{"compound": "trigonal vanadium cobalt silicide VCo2Si6", "space_group": "P-3m1, #164", "method": "r²SCAN", "density of electronic states g(E) within roughly 0.2 eV on either side of the Fermi level [states/eV per atom]": 0.343}
{"compound": "orthorhombic calcium indium nitride Ca2InN", "space_group": "Cmcm, #63", "method": "r²SCAN", "remark": "doubtful: it includes the strain energy of another functional's geometry", "heat of formation [eV/atom]": -0.85}
{"compound": "bcc Bi", "method": "LDA", "density of electronic states g(E) within roughly 0.4 eV on either side of the Fermi level [states/eV per atom]": 0.633, "structural energy difference relative to the R-3m form [meV/atom]": 106.3, "orientationally averaged unscreened plasma frequency [eV]": 10.58, "(ρλ)_avg over directions [10⁻¹⁶ Ω m²]": 6.392}
{"compound": "orthorhombic thulium hafnium vanadium antimonide Tm2HfV2Sb6", "space_group": "Pmmn, #59", "method": "PBE", "lattice constant a [Å]": 5.795, "cell parameter along the b axis [Å]": 8.777, "lattice parameter c [Å]": 10.06}
{"compound": "monoclinic Sn2Ge3Se2Te3", "space_group": "Cm, #8", "system": "+3% biaxial strain parallel to (001), zero out-of-plane strain", "method": "PBEsol", "⟨dNN⟩ [Å]": 2.776, "shortest center-to-vertex distance in the Sn coordination polyhedron [Å]": 2.849, "longest center-to-vertex distance in the Sn coordination polyhedron [Å]": 3.298}
{"compound": "tetragonal lead ruthenium tin oxide Pb2RuSnO6", "space_group": "P4/mmm, #123", "method": "PBEsol", "electron spin polarization in an energy window around EF [%]": 10.79}
{"compound": "trigonal ordered Ga0.5Al0.5N", "space_group": "P3m1, #156", "system": "(0001) biaxial strain, ε = +1.5%", "method": "PBEsol", "calculated Eg (direct) [eV]": 2.600}
{"compound": "tetragonal Fe-Co-Ni compound Fe2Co3Ni3", "space_group": "P4mm, #99", "system": "(110) biaxial strain, ε = +1.5%", "method": "MACE-MPA-0 (machine-learned potential)", "strain energy [meV/atom]": 5.323, "average in-plane normal stress (+ tensile, − compressive) [GPa]": 4.969}